{"formula": "LaNiPdP2", "sg": "P4/nmm", "xc": "r2SCAN meta-GGA", "electrons per atom (filled shells, La 5d)": 2.3, "electrons per atom (filled shells, La 4f)": 0.2, "band centre from the Fermi level (filled shells, La 4f) [eV]": -2.33, "electrons per atom (filled shells, Ni 3d)": 8.8, "band centre from the Fermi level (filled shells, Ni 3d) [eV]": -2.67, "electrons per atom (filled shells, Pd 4d)": 9.2}
{"formula": "Y2SeF4", "sg": "R-3m", "xc": "r2SCAN meta-GGA", "electrons per atom (filled shells, Y 4d)": 1.2, "band centre from the valence band top (filled shells, Y 4d) [eV]": -4.79, "electrons per atom (filled shells, Se 4p)": 4.8, "band centre from the valence band top (filled shells, Se 4p) [eV]": -1.38, "electrons per atom (filled shells, F 2p)": 5.6, "band centre from the valence band top (filled shells, F 2p) [eV]": -5.54}
{"formula": "CaAuZn4", "sg": "Cmcm", "xc": "r2SCAN meta-GGA", "electrons per atom (filled shells, Au 5d)": 9.8, "band centre from the Fermi level (filled shells, Au 5d) [eV]": -5.13, "electrons per atom (filled shells, Zn 3d)": 10, "band centre from the Fermi level (filled shells, Zn 3d) [eV]": -7.46}
{"formula": "LaNi5In", "sg": "P6_3/mmc", "xc": "r2SCAN meta-GGA", "electrons per atom (filled shells, In 5s)": 1.2, "band centre from the Fermi level (filled shells, In 5s) [eV]": -6.27, "electrons per atom (filled shells, In 5p)": 2.3, "band centre from the Fermi level (filled shells, In 5p) [eV]": -3.24}
{"formula": "Cs2RbAlH6", "sg": "Fm-3m", "xc": "r2SCAN meta-GGA", "electrons per atom (filled shells, Cs 5p)": 6.0, "band centre from the valence band top (filled shells, Cs 5p) [eV]": -8.09, "electrons per atom (filled shells, Rb 4p)": 6.0, "band centre from the valence band top (filled shells, Rb 4p) [eV]": -10.84, "electrons per atom (filled shells, Al 3p)": 2.2, "band centre from the valence band top (filled shells, Al 3p) [eV]": -2.06}
{"formula": "Sc5Ga6Al", "sg": "Immm", "xc": "r2SCAN meta-GGA", "electrons per atom (filled shells, Al 3p)": 1.9, "band centre from the Fermi level (filled shells, Al 3p) [eV]": -3.87}
{"formula": "Ba2Pd7Al12", "sg": "P-6", "xc": "r2SCAN meta-GGA", "electrons per atom (filled shells, Ba 5p)": 5.9, "band centre from the Fermi level (filled shells, Ba 5p) [eV]": -13.15, "electrons per atom (filled shells, Pd 4d)": 9.3, "band centre from the Fermi level (filled shells, Pd 4d) [eV]": -3.90, "electrons per atom (filled shells, Al 3p)": 2.2, "band centre from the Fermi level (filled shells, Al 3p) [eV]": -3.42}
{"formula": "ZnMn3(P2O7)2", "sg": "P2_1/c", "xc": "r2SCAN+U", "electrons per atom (filled shells, O 2p)": 5.1, "band centre from the valence band top (filled shells, O 2p) [eV]": -4.22}
{"formula": "Nb2V3Ge", "sg": "P63/mmc", "xc": "r2SCAN meta-GGA", "electrons per atom (filled shells, Ge 4p)": 3.1, "band centre from the Fermi level (filled shells, Ge 4p) [eV]": -3.62}
{"formula": "Fe3Sb", "sg": "Fm-3m", "xc": "r2SCAN meta-GGA", "electrons per atom (filled shells, Fe 3d)": 6.9, "band centre from the Fermi level (filled shells, Fe 3d) [eV]": -2.56, "electrons per atom (filled shells, Sb 5s)": 1.5, "band centre from the Fermi level (filled shells, Sb 5s) [eV]": -11.27, "electrons per atom (filled shells, Sb 5p)": 3.8, "band centre from the Fermi level (filled shells, Sb 5p) [eV]": -5.19}
{"formula": "Y3RhPt2In2Sn", "sg": "Amm2", "xc": "r2SCAN meta-GGA", "electrons per atom (filled shells, Y 4d)": 2.0, "band centre from the Fermi level (filled shells, Y 4d) [eV]": -2.57, "electrons per atom (filled shells, Rh 4d)": 8.5, "band centre from the Fermi level (filled shells, Rh 4d) [eV]": -2.29, "electrons per atom (filled shells, Pt 5d)": 9.0, "band centre from the Fermi level (filled shells, Pt 5d) [eV]": -3.38}
{"formula": "LaInS2", "sg": "P6_3/mmc", "xc": "r2SCAN+rVV10", "electrons per atom (filled shells, La 5d)": 1.8, "electrons per atom (filled shells, La 4f)": 0.2, "band centre from the valence band top (filled shells, La 4f) [eV]": -1.96, "electrons per atom (filled shells, In 5s)": 1.9, "band centre from the valence band top (filled shells, In 5s) [eV]": -2.93, "electrons per atom (filled shells, In 5p)": 0.9}